{"formula": "AgMgSb", "sg": "F-43m", "case": "(110) facet, thickness t = 11.4 Å", "xc": "PBEsol", "vacuum work function [eV]": 4.2}
{"formula": "MoTa", "sg": "Cmmm", "case": "(100) facet, thickness t = 8.0 Å", "xc": "PBE", "vacuum work function [eV]": 3.9}